Computed values

We ran LAK ΔSCF on r2SCAN geometries on a hydroxyl's O at interstitial H (charge +1) in In-Ga-Zn oxide (amorphous, 1:4:1 metal atomic ratio) (remark: a learned potential made the glass; without the cell's charged background, about 0.2 eV higher per unit of positive charge; some sites include a lasting rearrangement of the glass) and found that its core-level O 1s binding-energy shift (relative to its element's mean in the defect-free film, mean over the 3 sites where it's bonded to 1 In and 2 Ga) is 1.57 eV and its core-level O 1s binding-energy shift (relative to its element's mean in the defect-free film, mean over the 4 sites where it's bonded to 1 In, 1 Ga and 1 Zn) is 1.64 eV. When an O atom (neighbours Ga at 1.85 Å (which has 5 O), In at 2.08 Å (5 O), In at 2.11 Å (5 O)) in In-Ga-Zn oxide (amorphous, 10:1:1 metal atomic ratio) (defect-free, quenched sample 7, 1 eV broadening, energy scale calibrated to ZnO's measured peak) is calculated with r2SCAN with half a core hole (remark: not checked against measurements; a learned potential made the glass), the peak cross-section of the O K-edge absorption (1st of 2 peaks) is 1.09 Mb and the peak cross-section of the O K-edge absorption (2nd of 2 peaks) is 1.00 Mb. We ran optB88-vdW//rev-vdW-DF2 on SiI2CH3(ads) → CH3(ads) + SiI2(ads) on Mo5Si3(110) with Si termination (remark: the same calculation in rev-vdW-DF2 missed its lab check) and found that its activation barrier from the adsorbed reactant is 1.26 eV. We ran r2SCAN on an O atom (bonded to 4 Zn; 3.85 Å from the defect) at an O vacancy (charge +2; the missing O was bonded to 1 Ga and 2 Zn; nearest metals Zn at 2.0 Å, Zn at 2.7 Å, Ga at 2.7 Å, Zn at 2.8 Å and Zn at 3.0 Å) in amorphous Ga-Zn mixed oxide with a molar Ga-to-Zn ratio of 1:5 (remark: not checked against measurements; a learned potential made the glass; includes a lasting rearrangement of the glass; without the cell's charged background, about 0.2 eV higher per unit of positive charge; with the core hole its sign may differ) and found that its initial-state O 1s binding-energy shift (relative to its element's mean in the defect-free film) is 0.18 eV and its initial-state O 1s binding-energy shift (relative to the same atom without the defect) is 0.07 eV. We ran PBEsol on the band of the N-H stretch of hydrogen-bonded NH bonded to two Si (one mode per cell) at the reacting site after the step O-H* + Hf(NMe2)4 → O-Hf(NMe2)3* + HNMe2 on β-Si3N4(0001) covered with OH (6.0 nm⁻²) and NH (6.0 nm⁻²) (1.5 nm² cell) (remark: such values missed their lab check in r2SCAN+rVV10; the product may have lower forms) and found that its harmonic wavenumber is 3361 cm-1. We ran r2SCAN+rVV10 on a shorted capacitor of wurtzite Al0.86Sc0.14N (0001) between N-ended TaN(111) electrodes (8 cation planes thick, ordered alloy with zigzag chains of the rarer cation, rock-salt TaN strained to fit the film, abrupt single-domain model, at the interface that the polarization points toward) (remark: not checked against measurements; an electrode reconstructed) and found that its areal density of contacts from the film's Al to the electrode's N is 8.2 per nm², its shortest length of contacts from the film's Al to the electrode's N is 1.92 Å, its mean length of contacts from the film's Al to the electrode's N is 2.05 Å, its areal density of contacts from the film's Sc to the electrode's N is 4.9 per nm², its shortest length of contacts from the film's Sc to the electrode's N is 2.35 Å and its mean length of contacts from the film's Sc to the electrode's N is 2.51 Å. We ran r2SCAN+rVV10 on a (111) superlattice of rock-salt MgO and BeO (1 and 1 cation planes in turn, stress-free, space group R3) (remark: not checked against measurements; the rock-salt cell is probably only metastable; the structure is a saddle, not a minimum) and found that its share of O in the valence band edge is 0.97, its share of O in the conduction band edge is 0.48, its share of Be in the conduction band edge is 0.32 and its share of Mg in the conduction band edge is 0.20. We ran RPBE//r2SCAN+rVV10 on the reaction O-H* + O-AlMe(OiPr)* → (O)2Al(OiPr)* + CH4 (later ligand exchange; following O-H* + AlMe2(OiPr) → O-AlMe(OiPr)* + CH4; the grafted Al is bonded to one O and one OH of the surface) on amorphous Ta2O5 surface with an OH density of 4.7 nm⁻² (1.27 nm² cell) (remark: r2SCAN+rVV10 missed its lab check on barriers; may be largely strain; one patch of a glass that a learned potential made) and found that its activation barrier is 0.93 eV and its reverse barrier (from the adsorbed products) is 1.53 eV. When a Ga atom (with a share of the trapped electrons; neighbours O at 1.85, 1.89 and 1.92 Å; nearest metal Ga at 2.41 Å; 5.18 Å from the defect) at interstitial H (charge -1; as a hydroxyl; nearest metals Ga at 2.4 Å, Ga at 2.6 Å, Ga at 2.8 Å, Ga at 2.8 Å and Ga at 2.9 Å) in a-Ga2O3 is calculated with LAK ΔSCF on r2SCAN geometries (remark: not checked against measurements; a learned potential made the glass; metals trap two of the electrons; without the cell's charged background, about 0.2 eV higher per unit of positive charge), the core-level Ga 2p binding-energy shift (relative to its element's mean in the defect-free film) is -0.43 eV. When a hydroxyl's H at an O vacancy holding two H (charge +2) in In-Ga-Zn oxide (amorphous, 1:1:2 metal atomic ratio) is calculated with HSE06 on r2SCAN geometries (remark: such values missed their lab check, which had only other elements; a learned potential made the glass; some sites include a lasting rearrangement of the glass), the size of the quadrupole coupling C_Q of ²H (mean over 8 sites) is 0.260 MHz, the size of the quadrupole coupling C_Q of ²H (lowest of 8 sites) is 0.202 MHz, the size of the quadrupole coupling C_Q of ²H (highest of 8 sites) is 0.308 MHz and the scatter (1σ) of the size of the quadrupole coupling C_Q of ²H (over 8 sites) is 0.043 MHz. When the Ag_Zn-Na_Zn associate in wurtzite ZnO (charge -1, spin 1/2, about Cs symmetry, nucleus: Na with 4 O at 2.17 to 2.25 Å, part of the defect, 2.96 Å from the atom with the most spin) is calculated with r2SCAN on HSE06 geometries (remark: sensitive to the k-mesh), the quadrupole coupling eQVzz/h of ²³Na is 1.49 MHz and the net spin on the atom (in its Voronoi cell) is 0.003 electrons. When I abstraction from adsorbed Al(N(CH3)2)2I, yielding Al(N(CH3)2)2* + I*, on the Al-terminated (110) surface of D023 ZrAl3 is calculated with RPBE//rev-vdW-DF2 (remark: this method puts whole depositions too far uphill), the reaction energy (each species adsorbed separately) is -0.32 eV. When a shorted capacitor of polar (Pca21) Hf0.5Zr0.5O2 (111) between Ir(111) electrodes (6 cation planes thick, ordered alloy, fcc Ir strained to fit the film, abrupt single-domain model, polarization counted from cubic fluorite, with 1/2 O removed and 1/2 N added for each outermost cation at its top interface, polarized away from the top interface, planes counted from the interface that the polarization points away from) is calculated with r2SCAN+rVV10 (remark: not checked against measurements), the out-of-plane polar cation-anion offset in cation plane 2 is 0.17 Å, the out-of-plane polar cation-anion offset in cation plane 3 is 0.18 Å, the out-of-plane polar cation-anion offset in cation plane 4 is 0.18 Å, the out-of-plane polar cation-anion offset in cation plane 5 is 0.18 Å and the out-of-plane polar cation-anion offset in cation plane 6 is 0.24 Å. We ran HSE06 on near-interface Ga dangling bond (N3 backbonds) + NH2, Si3N4 on polar Al0.25Ga0.75N (0.6 Å into the Al0.25Ga0.75N from interface 1, the metal face, (0001), of Al0.25Ga0.75N against Si3N4) (remark: one site in one model; the site was built around H, so may be tight; a lower structure may be missing; the passivant also bonds to other atoms; its depth differs with its charge; not checked against measurements) and found that its passivation reaction energy (negative if exothermic) exchanging atoms with N2 molecules and H2 molecules (Fermi level at mid-gap of Al0.25Ga0.75N) is -2.06 eV and its passivation reaction energy (negative if exothermic) from NH3, releasing 1/2 H2 (Fermi level at mid-gap of Al0.25Ga0.75N) is -0.95 eV. When the removal of one surface atom as SiI3(g) on initially bare Si(100), with buckled dimers (p(2×2)), after adsorbing 8.5 I per nm² (1.18 nm² cell) is calculated with RPBE//r2SCAN+rVV10 (remark: not checked against measurements; a rebuilt layer, which a real surface needn't reach; an upper bound), the removal energy (at the easiest site found, with any ligands taken from the surface) is -0.31 eV. We ran ωB97M-V/SMD//B3LYP-D4 on the Ti-N bond-breaking reaction in wet etching of an oxidized titanium nitride surface (modeled as the cluster Ti(OH)3-NHTi(OH)3) by aqueous H2SO4 (3 further explicit waters, etchant at 1 mol/L, its parts already together, a path on which the metal first binds the new group) (remark: this method missed its lab check; includes the metal's uptake of water; the metal may hold too few waters; forms with a further bridge, which can be much lower, were left out) and found that its Gibbs energy of the reactant complex relative to the separated reactants (25 °C) is -87.8 kJ/mol, its Gibbs energy of the first transition state relative to the separated reactants (Ti-O forms, 25 °C) is -70.6 kJ/mol, its Gibbs energy of the second transition state relative to the separated reactants (Ti-O forms, 25 °C) is -83.2 kJ/mol and its Gibbs energy of the third transition state relative to the separated reactants (Ti-N breaks, 25 °C) is -71.6 kJ/mol. We ran PBEsol on r2SCAN geometries on dissolved La in Ta2N (P-31m) (rich limits set by the pure elements or spontaneous vacancies, ignoring other compounds) (remark: the same calculation in r2SCAN missed its lab check) and found that its equilibrium activation energy of diffusion by Ta vacancies, from its most stable site (Ta-rich) is 6.10 eV and its equilibrium activation energy of diffusion by Ta vacancies, from its most stable site (N-rich) is 4.52 eV. We ran transition-state theory with Eckart tunneling on ωB97M-V//ωB97X-D3(BJ) on the gas-phase chlorination of allyl(dicarbonyl)cyclopentadienylmolybdenum by TiCl4, giving dicarbonylchlorido(cyclopentadienyl)molybdenum and Ti(CH2CHCH2)Cl3 (remark: not checked against measurements) and found that its log10 of the rate constant in cm³ molecule⁻¹ s⁻¹ (100 °C, high-pressure limit) is -34.0, its log10 of the rate constant in cm³ molecule⁻¹ s⁻¹ (200 °C, high-pressure limit) is -30.1, its log10 of the rate constant in cm³ molecule⁻¹ s⁻¹ (300 °C, high-pressure limit) is -27.5 and its log10 of the rate constant in cm³ molecule⁻¹ s⁻¹ (400 °C, high-pressure limit) is -25.7. When a Ga atom (with a share of the trapped electrons; neighbours O at 1.92, 1.94 and 1.96 Å; nearest metal In at 2.70 Å; 2.84 Å from the defect) at an O vacancy holding one H (charge -1; as H on metal; the missing O was bonded to 1 In and 2 Ga; nearest metals Ga at 1.8 Å, In at 2.4 Å, Ga at 2.8 Å, In at 3.4 Å and Ga at 3.5 Å) in In-Ga-Zn oxide (amorphous, 3:2:1 metal atomic ratio) is calculated with HSE06 on r2SCAN geometries (remark: such values missed their lab check; a learned potential made the glass; it may ionize in a larger cell; metals trap two of the electrons, and in HSE06 such forms are almost never as stable as charge +1), the quadrupole coupling C_Q of ⁷¹Ga is -19.5 MHz and the field-gradient asymmetry η is 0.88. We ran r2SCAN on a Ga atom (bonded to 5 O; 3.80 Å from the defect) at an O vacancy (charge +2; the missing O was bonded to 4 In; nearest metals In at 2.2 Å, In at 2.4 Å, In at 2.6 Å, Ga at 2.7 Å and In at 2.8 Å) in In-Ga-Zn oxide (amorphous, 2:3:1 metal atomic ratio) (remark: such values missed their lab check; a learned potential made the glass) and found that its quadrupole coupling C_Q of ⁷¹Ga is 10.9 MHz and its field-gradient asymmetry η is 0.73. When a Ti_i center in cubic BAs (charge +1, 3 unpaired electrons, no free-carrier scattering, 1e20 defects/cm³) is calculated with PBEsol (partly with r2SCAN force constants) + T-matrix and Boltzmann transport (remark: the same calculation in r2SCAN missed its lab check on dopants that give free carriers; leaves out scattering by the defect's spin or reorientation), the lattice thermal conductivity at 200 K is 196 W/(m K), the lattice thermal conductivity at 400 K is 105 W/(m K) and the lattice thermal conductivity at 600 K is 80.0 W/(m K). When an O atom (bonded to 1 In and 2 Ga; 2.77 Å from the defect) at an O vacancy (charge +2; the missing O was bonded to 1 In and 2 Ga; nearest metals Ga at 2.5 Å, In at 2.7 Å, In at 3.4 Å, Ga at 3.6 Å and Ga at 3.7 Å) in amorphous In-Ga mixed oxide with a molar In-to-Ga ratio of 1:5 is calculated with r2SCAN (remark: such values missed their lab check; a learned potential made the glass; includes a lasting rearrangement of the glass), the quadrupole coupling C_Q of ¹⁷O is 6.32 MHz and the field-gradient asymmetry η is 0.27. When the Be_Al-Ca_Al associate in wurtzite AlN (No. 186) (charge -1, spin 1/2, about C1 symmetry, nucleus: Al with 4 N at 1.86 to 1.90 Å, 1.9 Å from the atom with the most spin) is calculated with r2SCAN on HSE06 geometries, the quadrupole coupling eQVzz/h of ²⁷Al is -4.08 MHz and the net spin on the atom (in its Voronoi cell) is -0.003 electrons. When GaSb (F-43m) with In on 3.12% of the Ga sites (5.5×10²⁰ cm⁻³) (periodic array of neutral dopants, at the undoped r2SCAN+rVV10 lattice, no spin-orbit coupling) is calculated with TASK on r2SCAN geometries (remark: not checked against measurements), the dopant scattering potential for electrons (rms matrix element times cell volume, between states 0.89 Å⁻¹ apart and 0.14 eV from the band edge) is 56 eV Å³.